Calculated properties

ZnMgSe2 (No. 115), Na_Mg defect, atomically ordered alloy; r2SCAN+rVV10; Bader charge on Na for defect charge state q = +1 0.83 e; Bader charge on Na for defect charge state q = -1 0.82 e